Computed values

compound  symmetry  method  Ru 4d contribution to N(E_F) in states per eV per Ru atom  Ir 5d contribution to N(E_F) in states per eV per Ir atom  Ga 4s contribution to N(E_F) in states per eV per Ga atom  Ga 4p contribution to N(E_F) in states per eV per Ga atom
RuIr2Ga3  #65  r²SCAN  0.31  0.21  0.018  0.077